Q: What does r2SCAN+rVV10 give for Ta2PdTe5 (space group Cmcm)?
A: The plasma energy ħω_p is 0.86 eV, the Fermi-surface rms average of vF is 2.57 ×10⁵ m/s, the ρ0λ product is 192 ×10⁻¹⁶ Ω m², the minimum plasma frequency is 0.51 eV, the maximum plasma energy ħω_p is 1.29 eV and the ρλ product along the best axis is 97.0 ×10⁻¹⁶ Ω m².

Q: What does r²SCAN give for Zn2Cu2Ca3Si4 (space group Immm, No. 71)?
A: The plasma energy ħω_p is 3.72 eV, the Fermi-surface rms average of vF is 5.74 ×10⁵ m/s, the ρ0λ product is 21.6 ×10⁻¹⁶ Ω m², the minimum plasma frequency is 2.61 eV, the maximum plasma energy ħω_p is 4.40 eV and the ρλ product along the best axis is 16.6 ×10⁻¹⁶ Ω m².

Task: estimate the r2SCAN+rVV10 result for Pt5PdTe12 (space group C2/m, No. 12).
Answer: plasma energy ħω_p 2.29 eV, Fermi-surface rms average of vF 3.72 ×10⁵ m/s, ρ0λ product 39.0 ×10⁻¹⁶ Ω m², minimum plasma frequency 2.16 eV, maximum plasma energy ħω_p 2.37 eV and ρλ product along the best axis 36.4 ×10⁻¹⁶ Ω m²

Task: estimate the r²SCAN result for ReTbB4 (space group Pbam, No. 55).
Answer: plasma energy ħω_p 2.44 eV, Fermi-surface rms average of vF 3.05 ×10⁵ m/s, ρ0λ product 27.5 ×10⁻¹⁶ Ω m², minimum plasma frequency 1.85 eV, maximum plasma energy ħω_p 2.87 eV and ρλ product along the best axis 20.6 ×10⁻¹⁶ Ω m²

Q: What does r²SCAN give for Zr6PdAl2 (space group P-62m)?
A: The plasma energy ħω_p is 3.79 eV, the Fermi-surface rms average of vF is 3.44 ×10⁵ m/s, the ρ0λ product is 12.6 ×10⁻¹⁶ Ω m², the minimum plasma frequency is 2.48 eV, the maximum plasma energy ħω_p is 5.55 eV and the ρλ product along the best axis is 6.62 ×10⁻¹⁶ Ω m².

Q: What does r²SCAN give for IrCu3Zn (space group P21/m)?
A: The plasma energy ħω_p is 4.52 eV, the Fermi-surface rms average of vF is 5.02 ×10⁵ m/s, the ρ0λ product is 12.7 ×10⁻¹⁶ Ω m², the minimum plasma frequency is 4.29 eV, the maximum plasma energy ħω_p is 4.80 eV and the ρλ product along the best axis is 11.7 ×10⁻¹⁶ Ω m².

Task: estimate the r²SCAN result for CuCoCaGe2 (space group I-4m2, No. 119).
Answer: plasma energy ħω_p 3.01 eV, Fermi-surface rms average of vF 3.52 ×10⁵ m/s, ρ0λ product 20.7 ×10⁻¹⁶ Ω m², minimum plasma frequency 2.84 eV, maximum plasma energy ħω_p 3.33 eV and ρλ product along the best axis 18.3 ×10⁻¹⁶ Ω m²

Q: What does r²SCAN give for Ga3HfSc5 (space group P63/mcm, No. 193)?
A: The plasma energy ħω_p is 2.43 eV, the Fermi-surface rms average of vF is 2.44 ×10⁵ m/s, the ρ0λ product is 22.1 ×10⁻¹⁶ Ω m², the minimum plasma frequency is 1.88 eV, the maximum plasma energy ħω_p is 3.26 eV and the ρλ product along the best axis is 12.4 ×10⁻¹⁶ Ω m².

Task: estimate the r²SCAN result for Co2Yb3H12 (space group P-3m1, No. 164).
Answer: plasma energy ħω_p 0.90 eV, Fermi-surface rms average of vF 0.76 ×10⁵ m/s, ρ0λ product 75.8 ×10⁻¹⁶ Ω m², minimum plasma frequency 0.82 eV, maximum plasma energy ħω_p 0.93 eV and ρλ product along the best axis 67.2 ×10⁻¹⁶ Ω m²

Q: What does r²SCAN give for Fe2Dy2Si2C (space group C2/m, No. 12)?
A: The plasma energy ħω_p is 1.53 eV, the Fermi-surface rms average of vF is 2.09 ×10⁵ m/s, the ρ0λ product is 48.6 ×10⁻¹⁶ Ω m², the minimum plasma frequency is 1.24 eV, the maximum plasma energy ħω_p is 1.71 eV and the ρλ product along the best axis is 38.2 ×10⁻¹⁶ Ω m².

Task: estimate the r2SCAN+rVV10 result for La8As3PTe4 (space group R-3m, No. 166).
Answer: plasma energy ħω_p 3.33 eV, Fermi-surface rms average of vF 5.45 ×10⁵ m/s, ρ0λ product 25.3 ×10⁻¹⁶ Ω m², minimum plasma frequency 2.82 eV, maximum plasma energy ħω_p 3.56 eV and ρλ product along the best axis 22.3 ×10⁻¹⁶ Ω m²

Q: What does r²SCAN give for Ga2InLa (space group P4/mmm, No. 123)?
A: The plasma energy ħω_p is 5.80 eV, the Fermi-surface rms average of vF is 8.31 ×10⁵ m/s, the ρ0λ product is 12.8 ×10⁻¹⁶ Ω m², the minimum plasma frequency is 5.45 eV, the maximum plasma energy ħω_p is 6.46 eV and the ρλ product along the best axis is 10.3 ×10⁻¹⁶ Ω m².

Task: estimate the r2SCAN+rVV10 result for CaAuBi2 (space group I4/mmm).
Answer: plasma energy ħω_p 4.66 eV, Fermi-surface rms average of vF 6.87 ×10⁵ m/s, ρ0λ product 16.9 ×10⁻¹⁶ Ω m², minimum plasma frequency 3.90 eV, maximum plasma energy ħω_p 5.00 eV and ρλ product along the best axis 15.1 ×10⁻¹⁶ Ω m²

Task: estimate the r2SCAN+rVV10 result for Sn2NaAs2 (space group R-3m, No. 166).
Answer: plasma energy ħω_p 2.74 eV, Fermi-surface rms average of vF 4.84 ×10⁵ m/s, ρ0λ product 33.9 ×10⁻¹⁶ Ω m², minimum plasma frequency 1.97 eV, maximum plasma energy ħω_p 3.06 eV and ρλ product along the best axis 28.4 ×10⁻¹⁶ Ω m²

Task: estimate the r²SCAN result for Y3PdZn3Si2 (space group P-62m).
Answer: plasma energy ħω_p 2.79 eV, Fermi-surface rms average of vF 3.57 ×10⁵ m/s, ρ0λ product 25.7 ×10⁻¹⁶ Ω m², minimum plasma frequency 2.56 eV, maximum plasma energy ħω_p 3.20 eV and ρλ product along the best axis 20.3 ×10⁻¹⁶ Ω m²

Q: What does r²SCAN give for Pt4Ir (space group I4/m, No. 87)?
A: The plasma energy ħω_p is 5.66 eV, the Fermi-surface rms average of vF is 3.58 ×10⁵ m/s, the ρ0λ product is 6.28 ×10⁻¹⁶ Ω m², the minimum plasma frequency is 5.65 eV, the maximum plasma energy ħω_p is 5.68 eV and the ρλ product along the best axis is 6.11 ×10⁻¹⁶ Ω m².

Q: What does r²SCAN give for Cu4Zr3Ge4 (space group Immm, No. 71)?
A: The plasma energy ħω_p is 3.41 eV, the Fermi-surface rms average of vF is 4.01 ×10⁵ m/s, the ρ0λ product is 18.7 ×10⁻¹⁶ Ω m², the minimum plasma frequency is 3.08 eV, the maximum plasma energy ħω_p is 3.85 eV and the ρλ product along the best axis is 14.6 ×10⁻¹⁶ Ω m².

Task: estimate the r2SCAN+rVV10 result for CsCl-type YSb (space group Pm-3m).
Answer: plasma energy ħω_p 3.71 eV, Fermi-surface rms average of vF 5.48 ×10⁵ m/s and ρ0λ product 21.1 ×10⁻¹⁶ Ω m²

Task: estimate the r²SCAN result for Rh6Ca2SrP6 (space group Immm, No. 71).
Answer: plasma energy ħω_p 2.53 eV, Fermi-surface rms average of vF 2.71 ×10⁵ m/s, ρ0λ product 23.9 ×10⁻¹⁶ Ω m², minimum plasma frequency 2.24 eV, maximum plasma energy ħω_p 2.82 eV and ρλ product along the best axis 20.1 ×10⁻¹⁶ Ω m²

Q: What does r²SCAN give for MnRu5Ir6 (space group Cmmm)?
A: The plasma energy ħω_p is 4.22 eV, the Fermi-surface rms average of vF is 3.32 ×10⁵ m/s, the ρ0λ product is 10.2 ×10⁻¹⁶ Ω m², the minimum plasma frequency is 3.80 eV, the maximum plasma energy ħω_p is 4.66 eV and the ρλ product along the best axis is 8.72 ×10⁻¹⁶ Ω m².

Task: estimate the r²SCAN result for Ca5Pt2Sn (space group I4/mcm).
Answer: plasma energy ħω_p 2.27 eV, Fermi-surface rms average of vF 3.21 ×10⁵ m/s, ρ0λ product 33.4 ×10⁻¹⁶ Ω m², minimum plasma frequency 1.99 eV, maximum plasma energy ħω_p 2.40 eV and ρλ product along the best axis 31.2 ×10⁻¹⁶ Ω m²

Task: estimate the r²SCAN result for Au3Mg2Sr (space group Cmcm, No. 63).
Answer: plasma energy ħω_p 4.42 eV, Fermi-surface rms average of vF 6.71 ×10⁵ m/s, ρ0λ product 17.9 ×10⁻¹⁶ Ω m², minimum plasma frequency 4.17 eV, maximum plasma energy ħω_p 4.86 eV and ρλ product along the best axis 15.1 ×10⁻¹⁶ Ω m²

Task: estimate the r²SCAN result for Pd4VTa (space group C2/m, No. 12).
Answer: plasma energy ħω_p 3.02 eV, Fermi-surface rms average of vF 3.55 ×10⁵ m/s, ρ0λ product 21.3 ×10⁻¹⁶ Ω m², minimum plasma frequency 2.65 eV, maximum plasma energy ħω_p 3.36 eV and ρλ product along the best axis 17.0 ×10⁻¹⁶ Ω m²

Task: estimate the r2SCAN+rVV10 result for Hf2KTe4 (space group C2/m, No. 12).
Answer: plasma energy ħω_p 2.76 eV, Fermi-surface rms average of vF 5.27 ×10⁵ m/s, ρ0λ product 34.6 ×10⁻¹⁶ Ω m², minimum plasma frequency 0.28 eV, maximum plasma energy ħω_p 3.46 eV and ρλ product along the best axis 21.9 ×10⁻¹⁶ Ω m²

Q: What does r²SCAN give for BaCa2Au9 (space group R-3m)?
A: The plasma energy ħω_p is 3.88 eV, the Fermi-surface rms average of vF is 5.85 ×10⁵ m/s, the ρ0λ product is 21.6 ×10⁻¹⁶ Ω m², the minimum plasma frequency is 3.67 eV, the maximum plasma energy ħω_p is 4.27 eV and the ρλ product along the best axis is 19.2 ×10⁻¹⁶ Ω m².

Task: estimate the r²SCAN result for Pm2PrCe3N6 (space group C2/m, No. 12).
Answer: plasma energy ħω_p 2.31 eV, Fermi-surface rms average of vF 2.52 ×10⁵ m/s, ρ0λ product 27.3 ×10⁻¹⁶ Ω m², minimum plasma frequency 1.86 eV, maximum plasma energy ħω_p 2.51 eV and ρλ product along the best axis 23.6 ×10⁻¹⁶ Ω m²

Q: What does r²SCAN give for Pr4C2Cl5 (space group Immm, No. 71)?
A: The plasma energy ħω_p is 1.97 eV, the Fermi-surface rms average of vF is 4.31 ×10⁵ m/s, the ρ0λ product is 63.7 ×10⁻¹⁶ Ω m², the minimum plasma frequency is 0.41 eV, the maximum plasma energy ħω_p is 3.26 eV and the ρλ product along the best axis is 24.1 ×10⁻¹⁶ Ω m².

Q: What does r²SCAN give for Sr5Pt2In (space group I4/mcm)?
A: The plasma energy ħω_p is 1.75 eV, the Fermi-surface rms average of vF is 3.73 ×10⁵ m/s, the ρ0λ product is 62.6 ×10⁻¹⁶ Ω m², the minimum plasma frequency is 1.74 eV, the maximum plasma energy ħω_p is 1.76 eV and the ρλ product along the best axis is 62.6 ×10⁻¹⁶ Ω m².

Q: What does r²SCAN give for Ga8Au (space group I4/mmm, No. 139)?
A: The plasma energy ħω_p is 9.37 eV, the Fermi-surface rms average of vF is 12.9 ×10⁵ m/s, the ρ0λ product is 7.62 ×10⁻¹⁶ Ω m², the minimum plasma frequency is 9.32 eV, the maximum plasma energy ħω_p is 9.48 eV and the ρλ product along the best axis is 7.48 ×10⁻¹⁶ Ω m².

Task: estimate the r²SCAN result for Zn3Pt2Zr (space group P6/mmm, No. 191).
Answer: plasma energy ħω_p 4.84 eV, Fermi-surface rms average of vF 4.97 ×10⁵ m/s, ρ0λ product 12.5 ×10⁻¹⁶ Ω m², minimum plasma frequency 3.39 eV, maximum plasma energy ħω_p 6.87 eV and ρλ product along the best axis 6.97 ×10⁻¹⁶ Ω m²

Q: What does r²SCAN give for Fe5Mn5Si2C2 (space group Cmcm, No. 63)?
A: The plasma energy ħω_p is 2.42 eV, the Fermi-surface rms average of vF is 2.31 ×10⁵ m/s, the ρ0λ product is 21.4 ×10⁻¹⁶ Ω m², the minimum plasma frequency is 1.97 eV, the maximum plasma energy ħω_p is 2.83 eV and the ρλ product along the best axis is 15.7 ×10⁻¹⁶ Ω m².

Task: estimate the r²SCAN result for InNa (space group Fd-3m, No. 227).
Answer: plasma energy ħω_p 2.96 eV, Fermi-surface rms average of vF 7.25 ×10⁵ m/s and ρ0λ product 45.2 ×10⁻¹⁶ Ω m²